Calculated properties

zinc-blende AlAs (F-43m), O on As's site next to O on As's site, charge +2
functional: r²SCAN
remark: such values missed their lab check, which had only other elements; one k-point can split like atoms by about 0.3 eV
Al 2p binding energy shift relative to defect-free bulk in the initial-state approximation (single atom 1.2 Å from the defect centre): 1.88 eV
initial-state Al 2p core-level binding-energy shift relative to the perfect crystal, averaged over 4 atoms 2.7 Å from the defect center: 1.20 eV
initial-state Al 2p core-level binding-energy shift relative to the perfect crystal, averaged over 2 atoms 5.0 Å from the defect center: 1.08 eV

AlN, O$_\text{N}$–Sc$_\text{Al}$ complex, charge -1
functional: r²SCAN
remark: such values missed their lab check, which had only other elements
initial-state Al 2p core-level binding-energy shift relative to the perfect crystal, averaged over 2 atoms 2.2 Å from the defect center: -0.18 eV
Al 2p binding energy shift relative to defect-free bulk in the initial-state approximation (single atom 2.4 Å from the defect centre): -1.18 eV
Al 2p binding energy shift relative to defect-free bulk in the initial-state approximation (single atom 2.5 Å from the defect centre): -0.47 eV
initial-state Al 2p core-level binding-energy shift relative to the perfect crystal, averaged over 2 atoms 3.7 Å from the defect center: -0.47 eV